Within the study of a defect (r²SCAN+rVV10, against HSE06's band edges), a H interstitial (H_i) in Ag2HgSiTe3Se [Cm, #8] is found to have a defect formation energy at mid-gap under the most favorable growth conditions of 1.41 eV.
Within the study of a defect (r²SCAN, against HSE06's band edges, with one trapped carrier's self-interaction removed), Cs on Ba's site in BaO [F-43m] is found to have a defect formation energy at mid-gap under the most favorable growth conditions of 0.41 eV.
As replacing Se (As_Se) in PdSe2O5 [C2/c, #15] was studied in the study of a defect (r²SCAN+rVV10, against HSE06's band edges, with one trapped carrier's self-interaction removed), where its defect formation energy at mid-gap under the most favorable growth conditions equals 1.10 eV.
Sb on Te's site in LiAlTe2 [I-42d] was studied in the study of a defect (r²SCAN+rVV10, against HSE06's band edges), where its defect formation energy at mid-gap under the most favorable growth conditions equals 0.98 eV.
Within the study of a defect (r²SCAN, against HSE06's band edges), an O vacancy (V_O) in calcite-type indium orthoborate is found to have a defect formation energy at mid-gap under the most favorable growth conditions of 1.68 eV.
Within the study of a defect (r²SCAN, against HSE06's band edges, with one trapped carrier's self-interaction removed), Rb on Sr's site in BaSr3Te2Se2 [R3m] is found to have a defect formation energy at mid-gap under the most favorable growth conditions of 0.33 eV.
Within the study of a defect (r²SCAN, against HSE06's band edges), a H interstitial (H_i) in Ca2Sc2O5 [Cmcm, #63] is found to have a defect formation energy at mid-gap under the most favorable growth conditions of 0.23 eV.
A H interstitial (H_i) in Zn2In2Te5 [C2, #5] was studied in the study of a defect (r²SCAN+rVV10, against HSE06's band edges), where its defect formation energy at mid-gap under the most favorable growth conditions equals 1.67 eV.